Simulation summary

## Ba2 Hg3 Mg4 Pt1 in P4mm, No. 99
r2SCAN results
formation energy per atom: -0.5 eV per atom

## Cu1 Rh1 Zr4 in I422, No. 97
r2SCAN results
formation energy per atom: -0.4 eV per atom